Computed values

ordered GaSe0.5S0.5 in P6_3mc, No. 186, (0001) plane strained biaxially by -1.5% / r2SCAN+D3(BJ) / calculated smallest direct gap: 2.159 eV